At the GGA-PBE level, K₂TeCl₆ [Fm-3m] shows a heat of formation of -1.28 eV atom⁻¹. At the PET-OMat-S (machine-learned potential) level, LaY [R-3m] shows a heat of formation of 0.01 eV atom⁻¹. According to PET-OMat-S (machine-learned potential), TiCrC₂ [R-3m] has a heat of formation of -0.37 eV atom⁻¹. In experiments on SnS2 (P-3m1), the formation enthalpy is -167 kJ/mol (298 K). According to MACE-MPA-0+D3(BJ) (machine-learned potential), SnS₂ [Pbcn] has a heat of formation of -0.37 eV atom⁻¹.